{"formula": "Br₂ adsorbate on the clean (111) surface of rhodium", "case": "coverage 1.01 per nm², reacted: split into 2 × Br (on Rh), 1 Br-Br bond opened", "xc": "r²SCAN+rVV10", "shortest adsorbate–surface Br–Rh distance [Å]": 2.53}